First-principles data

[DD-PBE0 on HSE06 geometries] monoclinic zirconium oxide (space group P21/c, monoclinic), titanium–nitrogen defect pair (Ti_Zr–N_O), charge 0, spin 1/2, on the O site with 3 Zr at a mean 2.09 Å, about C1 symmetry, nucleus: Zr with 6 O at 2.03 to 2.28 Å and 1 N at 2.24 Å, 2.24 Å from the atom with the most spin (remark: not checked against measurements; this charge is never the stable one): quadrupolar coupling constant of ⁹¹Zr = -28.1 MHz
[DD-PBE0 on HSE06 geometries] ordered Hf0.5Zr0.5O2 (space group Pc, monoclinic), yttrium–nitrogen defect pair (Y_Zr–N_O), polar orthorhombic phase, Hf and Zr in alternate (001) planes, charge +3, spin 1/2, on the O site with 1 Hf and 2 Zr at a mean 2.11 Å, about C1 symmetry, nucleus: Zr with 7 O at 2.07 to 2.36 Å, 3.2 Å from the atom with the most spin: quadrupolar coupling constant of ⁹¹Zr = 34.1 MHz, atomic spin population (Voronoi partitioning) = 0.008 electrons